orthorhombic Co2CSe (space group #31), (100) slab, 8.3 Å slab / SCAN (remark: doubtful) / E_vac − E_F: 5.3 eV
monoclinic Ta2NbC3 (space group #12), (100) slab, 6.7 Å slab / PW91 / E_vac − E_F: 3.2 eV